Formula, Symmetry, Functional, Colour CIELAB (L*), Colour CIELAB (a*), Colour CIELAB (b*), Colour CIELAB (C*)
Nb4SnC2P, P-6m2, DFT-r2SCAN, 76, -3, 2, 4